* NiAlSi in F-43m, pair: Al Si: a learned potential, in random cells that it relaxed and DFT didn't ordering energy by a learned potential 40 meV per atom
* NiCuAl2Si2 in P-4m2, pair: Cu Ni: a learned potential, in random cells that it relaxed and DFT didn't ordering energy by a learned potential 2 meV per atom
* Hf3Zr3NiTe2 in P-62m, pair: Hf Zr: a learned potential, in random cells that it relaxed and DFT didn't ordering energy by a learned potential 42 meV per atom
* ZrAl3-type Pd3In, pair: In Pd: a learned potential, in random cells that it relaxed and DFT didn't ordering energy by a learned potential 137 meV per atom